First-principles data

PET-MAD-S 1.6 (machine-learned potential) run on IrCuCdGa (I4̄m2, No. 119) finished: formation energy = -0.08 eV/atom
HSE06 run on Rh₆AgCu (C2/m, No. 12) finished: density of states within about 0.2 eV of the Fermi level = 0.719 states/eV per atom
LDA run on MgSnSeTe (P6₃mc, No. 186) finished: hole mass (harmonic mean over directions) = 0.425 m_e
RPA@r2SCAN run on LaScCu₂O₄ (P3̄m1, No. 164) finished: formation energy = -2.40 eV/atom
PBEsol run on CuScSe2 (P3m1) finished: elastic constant C13 = 53.73 GPa, elastic constant C33 = 127.5 GPa, elastic constant C44 = 25.41 GPa, Poisson's ratio (Hill average) = 0.328, longitudinal speed of sound in a polycrystal = 4.724 km/s, transverse speed of sound in a polycrystal = 2.391 km/s
PBEsol run on MnAlB (C2/m), +3.6% biaxial strain in the (001) plane, other dimensions held finished: density of states within about 0.2 eV of the Fermi level = 0.286 states/eV per atom, energy relative to the unstrained cell = 36.00 meV/atom, mean in-plane stress, positive in tension = 14.26 GPa
PBEsol+DMFT run on ordered MnSe₀.₂Te₀.₈ (I4̄m2, No. 119), at the lattice parameters of Cd₅SeTe₄ finished: largest lasting moment of a d shell in the paramagnet = 4.856 μB, largest instantaneous moment of a d shell = 4.871 μB
PBEsol run on ordered Si₂.₅Ge₁.₅C (R3m, No. 160) finished: volume = 16.4 Å³/atom